Computed values

ωB97M-V//ωB97X-D3(BJ) run on cleavage of free SnCl3(OH)⁺ into SnCl3 and OH with the charge remaining on SnCl3 (remark: not checked against measurements) finished: 0 K dissociation energy = 1.19 eV